Cu2ZrP2 [P-3m1], +1.5% uniaxial strain parallel to [0001] / MS-PBEl / density of electronic states g(E) within roughly 0.2 eV on either side of the Fermi level 0.137 states/eV per atom / energy relative to the unstrained structure 1.358 meV atom⁻¹ / axial stress under uniaxial loading (tensile positive) 2.297 GPa